DFT results

WFe₅Al₄ [P4/mmm, #123]
functional: EAM (force field)
softest optical mode frequency at q = 0 (negative if unstable): 57.80 1/cm